Calculated properties

MgO (Fm-3m) by vdW-DF3-opt2 -> P-wave velocity 9.57 km s⁻¹, transverse sound velocity 5.97 km s⁻¹, Debye temperature 925 K; vs measured: longitudinal speed of sound = 9.708 km/s (rock salt, 298 K, Hill average of single-crystal elastic constants, ultrasonic pulse), transverse speed of sound = 5.76 km/s (293 K), Debye temperature = 941 K (periclase, single crystal, 298 K, from elastic constants)